| Crystal | Symmetry | System | Functional | Remark | Result |
|---|---|---|---|---|---|
| hexagonal La₂O₃ | No. 164 | N substituting for O next to N substituting for O, charge +3, spin 1/2, on the O site with 4 La at a mean 2.39 Å and the O site with 4 La at a mean 2.39 Å, about Ci symmetry, nucleus: O with 4 La at 2.37 to 2.45 Å, 2.86 Å from the atom with the most spin, mean of 2 alike | PBEsol on HSE06 geometries | - | ¹⁷O isotropic hyperfine coupling constant -2.45 MHz; anisotropic ¹⁷O hyperfine coupling constant b (A∥ = a + 2b) -2.01 MHz; ¹⁷O nuclear quadrupole coupling e²Qq/h -0.53 MHz; atomic spin population (Voronoi partitioning) 0.014 electrons |
| shorted ZrO₂ FeCAP (Pca21 phase, (001) orientation) with NiAl(110) on both sides | - | MFM stack with abrupt interfaces, single-domain FE of 8 cation layers, CsCl-type NiAl strained to the FE lattice, P counted from nonpolar cubic fluorite | LDA on r2SCAN+rVV10 geometries | the same calculation in HSE06 missed its lab check; the electrode is strained by up to 7.8%; an electrode reconstructed | electron Schottky barrier height with polarization pointing toward the interface 0.94 eV |
| (101) surface of α-cristobalite SiO₂ with 4.9 Q³ silanols/nm² | - | band of the symmetric Si-O stretch of O bonded to two Si (mixed with the motion of the slab's own bonds; one mode per cell) at the reacting site after the step O-H* + SiPh(OMe)3 → O-SiPh(OMe)2* + MeOH, 1.6 nm² supercell | rev-vdW-DF2 | such values missed their lab check in r2SCAN+rVV10; the product may have lower forms; less sure, as it couples to atoms that were held | band position (harmonic approximation) 728 1/cm |
| a Ge dangling bond (backed by three Ge) with N in place of the Ge near the interface of GeO2 on Ge(001) | - | 1.5 Å into the Ge from interface 2 | HSE06 | one site in one model | total spin magnetisation in charge state -1 1 μ_B; N–Ge bond length, the shortest bond of the N atom, in charge state -1 1.856 Å; IAO charge of the N atom, charge state -1 -0.92 e; Hirshfeld spin moment of the Ge atom carrying the most spin, charge state -1 0.11 μ_B |
| alpha-Al2O3 | R-3c | Ge on Al's site next to a vacancy of O, net spin 0 μB at charge +1 and 1 μB at charge 0 | r²SCAN | such values missed their lab check | relaxation energy in charge state +1, from the equilibrium geometry of charge state 0 1.28 eV; Huang–Rhys factor in charge state +1, starting from the geometry of charge state 0 19; ħΩ (charge +1, +1/0 configuration coordinate) 59 meV; relaxation energy in charge state 0, from the equilibrium geometry of charge state +1 1.34 eV; Huang–Rhys factor in charge state 0, starting from the geometry of charge state +1 20; ħΩ (charge 0, +1/0 configuration coordinate) 59 meV |
| otherwise H-covered 4H-SiC(0001) | - | reaction H(g) + SiH3* → SiH2* + H2(g) (abstraction by a radical) at a surface Si atom, a neighbouring Si bears H, 0.98 nm² cell | ωB97M-V//r2SCAN+rVV10 with a CCSD(T) cluster correction | not checked against measurements | E_ads before reaction (negative = bound) -0.01 eV; reaction energy with both reactants and products at infinite separation -0.80 eV |
| Ir(acac)3* -> Ir(CH₃C(O)CC(CH₃)O)(acac)2* + H* on Ir(211), CO precoverage 5.5 per nm² | - | 1.82 nm² cell, acac: acetylacetonate | rev-vdW-DF2 | this method missed its lab check on clean surfaces' barriers; any barrier to entering the layer is left out | apparent activation energy relative to the gas-phase reactant -1.57 eV |
| amorphous phase of Si₄O₅N₂ | - | reaction Si-O + H2 → Si-H + H-O of one molecule with one Si-O bond, attacked Si centre linked to 2 O and 2 N, at one 1.65 Å bond selected for a low-lying TS and product, leaving O shared by 2 Si at an angle of 91° | transition-state theory on r2SCAN+rVV10 | not checked against measurements; a learned potential made the glass; other bonds change too; may be several orders of magnitude too high; no tunnelling or back reaction | log₁₀ of the elementary-step rate constant in s⁻¹ once the molecule has reached the bond, at 25 °C -1.1; log₁₀ k_eff (effective rate per bond in s⁻¹, equilibrium with 1 bar gas, 25 °C) -17.5 |